{"compound": "initially clean Si(111)-(2×2) adatom–rest-atom surface after adsorption of 2.6 F atoms per nm²", "system": "A = 1.53 nm² per surface cell", "method": "r2SCAN+rVV10", "remark": "a rebuilt layer, which a real surface needn't reach; from a provisional projection", "initial mean ICOHP of intact Si–Si backbonds, surface Si later bonded to 1 added F [eV]": -5.09, "back-bond strength as mean ICOHP after modification, intact Si–Si bonds of surface Si bonded to 1 added F [eV]": -5.48}